| crystal | space group | case | functional | result |
|---|---|---|---|---|
| Na3SbSe2S2 | Fmm2 | - | DFT-PBE | transverse speed of sound in a polycrystal 1.557 km/s; elastic Debye temperature 175.0 K |
| Ge2BiSbTe5 | Cm | (010) surface, 9.1 Å film | DFT-r2SCAN | ionization energy 4.71 eV |
| tetragonal SrMgSnZrO6 | I-4 | - | MACE-MPA-0 (machine-learned potential) | formation energy -2.66 eV/atom |
| hexagonal-diamond Ge | - | (0001) face, 16.7 Å thick hydrogen-passivated film | DFT-HSE06 | ionization energy 4.58 eV |